Computed values

At the DFT (r2SCAN) level, the orthorhombic Cr3B4 (100) surface in Immm (5.8 Å thick film) (remark: doubtful: it includes the strain energy of another functional's geometry) shows a surface energy of 3.72 J/m².

At the PBE+D3(BJ) level, tantalum on the hafnium site in CdI2-type HfSe2 (site fraction 1/9) shows a lattice constant a of 3.676 Å, a lattice constant c of 6.083 Å, a mean distance from the doped site to its 6 nearest neighbours of 2.610 Å and a change in volume per atom of -2.010 %.

At the DFT (PBEsol) level, the (11-20) surface of Rb2PdC2 in P-3m1 (8.0 Å film) shows a surface energy of 0.35 J/m².

At the DFT (PBEsol) level, a neutral vacancy on the arsenic sublattice (next to 3 Al and 1 Ga) in trigonal GaAlNAs in P3m1 (supercell size: 32 atoms) shows a density of states within about 0.4 eV of the Fermi level of 0.138 states/eV per atom.